Computed values

formula; space group; method; result
tetragonal Ti2RhIr; I4/mmm; PBE; "density 10.79 g/cc; E_hull (compound itself excluded from the hull) -13 meV atom⁻¹; cohesion energy 6.71 eV/atom; D(E_F) 1.23 per eV per atom"
TlFeCl4; I41/a; PBE; "density 3.51 g/cc; E_hull (compound itself excluded from the hull) 11 meV atom⁻¹; cohesion energy 3.06 eV/atom"
V3AsCl3; R-3m; r2SCAN; "density 4.02 g/cc; cohesion energy 4.02 eV/atom"
trigonal LaAsBr6; P3; r2SCAN; "density 4.02 g/cc; E_hull (compound itself excluded from the hull) 40 meV atom⁻¹; cohesion energy 3.21 eV/atom"
tetragonal ThNi8Si5; I4/mcm; r2SCAN; "density 8.10 g/cc; E_hull (compound itself excluded from the hull) 16 meV atom⁻¹; cohesion energy 5.39 eV/atom; D(E_F) 0.57 per eV per atom"
PSCl3; P63mc; r2SCAN+D4; "density 1.86 g/cc; E_hull (compound itself excluded from the hull) 17 meV atom⁻¹"
cubic Nd3Cu3As4; I-43d; r2SCAN+rVV10; "density 7.74 g/cc; E_hull (compound itself excluded from the hull) 109 meV atom⁻¹"
L12 Mn3Pt; -; PBE; "density 11.59 g/cc; E_hull (compound itself excluded from the hull) 35 meV atom⁻¹; cohesion energy 4.52 eV/atom; D(E_F) 0.73 per eV per atom"